{"compound": "MnNiAlSi", "space_group": "F-43m", "method": "r²SCAN", "magnetic moment [μB per atom]": 0.06}
{"compound": "TiCo3", "system": "(111) film, about 8 Å thick", "method": "LDA", "magnetic moment [μB per atom]": 0.62}
{"compound": "H2CrO2", "space_group": "#36", "method": "HSEsol", "remark": "not the ground state", "magnetic moment [μB per atom]": 0.80}
{"compound": "orthorhombic manganese monophosphide(001) slab", "space_group": "#62", "system": "11.7 Å film", "method": "LDA", "magnetic moment [μB per atom]": 0.89}
{"compound": "PtCoO2", "space_group": "R-3m", "system": "(11-20) surface, 4.2 Å film", "method": "GGA-PBEsol", "magnetic moment [μB per atom]": 0.32}
{"compound": "cobalt metal", "system": "(111) surface slab, about 10 Å thick, with Cu for the outermost Co", "method": "GGA-PBE", "magnetic moment [μB per atom]": 0.95}
{"compound": "stannic oxide", "system": "(001) surface slab, about 8 Å thick, with V for the outermost Sn", "method": "HSE", "magnetic moment [μB per atom]": 0.13}
{"compound": "MnCoPdNi intermetallic", "space_group": "#25", "system": "(110) slab, 6.3 Å film", "method": "GGA-PBE", "magnetic moment [μB per atom]": 1.65}
{"compound": "Dy2TaNbO8", "space_group": "P2", "method": "PBEsol+U", "magnetic moment [μB per atom]": 0.83}
{"compound": "CoCu3 intermetallic", "space_group": "#15", "system": "(001) slab, 5.3 Å film", "method": "GGA-PBE", "magnetic moment [μB per atom]": 0.40}
{"compound": "MnPt3 intermetallic", "system": "(111) surface slab, about 9 Å thick", "method": "GGA-PBEsol", "magnetic moment [μB per atom]": 1.09}
{"compound": "L10 NiPt(110) slab", "system": "5.7 Å film", "method": "LDA", "magnetic moment [μB per atom]": 0.40}
{"compound": "MnCoSi (manganese cobalt silicide)", "space_group": "#62", "system": "(100) slab, 5.6 Å film", "method": "LDA", "magnetic moment [μB per atom]": 1.25}
{"compound": "nickel dibromide", "space_group": "#166", "method": "rVV10", "magnetic moment [μB per atom]": 0.67}
{"compound": "GeCr2SiTe6", "space_group": "#146", "system": "two-dimensional crystal, 1 layer", "method": "r²SCAN", "magnetic moment [μB per atom]": 0.60}
{"compound": "chromium(IV) oxide", "system": "(001) surface slab, about 7 Å thick, with Se for the outermost O", "method": "WC", "magnetic moment [μB per atom]": 0.68}
{"compound": "Fe2AsI", "space_group": "#99", "method": "rev-vdW-DF2", "magnetic moment [μB per atom]": 1.14}
{"compound": "Fe2Co2PtNi intermetallic", "space_group": "#123", "method": "GGA-PBEsol", "magnetic moment [μB per atom]": 1.71}
{"compound": "CsCrS2 (cesium chromium sulfide)", "space_group": "#166", "method": "LDA", "magnetic moment [μB per atom]": 0.75}
{"compound": "H4FeMnO4", "space_group": "#10", "system": "two-dimensional crystal, 1 layer", "method": "PW91", "remark": "not the ground state", "magnetic moment [μB per atom]": 0.90}
{"compound": "Ti2CrN3 (titanium chromium nitride)", "space_group": "#71", "system": "(010) slab, 8.3 Å film", "method": "GGA-PBEsol", "magnetic moment [μB per atom]": 0.37}
{"compound": "CrGeTe2(100) slab", "space_group": "#58", "system": "6.8 Å film", "method": "LDA", "magnetic moment [μB per atom]": 1.00}
{"compound": "MnFe3Co4P4 (manganese iron cobalt phosphide)", "space_group": "#6", "method": "GGA-PBEsol", "magnetic moment [μB per atom]": 0.73}
{"compound": "TiBiRu2O6 (titanium bismuth ruthenium oxide)", "space_group": "#146", "method": "GGA-PBEsol", "magnetic moment [μB per atom]": 0.10}